When PtZnIn2 [P63/mmc, hexagonal] is calculated with hybrid DFT (HSE06), the atomic volume is 19 Å³ per atom.

We ran DFT (PBEsol) on CeTeCl [P4/nmm, tetragonal] and found that its near-Fermi-level density of states (DOS, window half-width ≈ 0.2 eV) is 2.868 states/eV per atom, its electron spin polarization in an energy window around EF is 98.51 % and its max. atomic spin moment ms is 0.951 μB.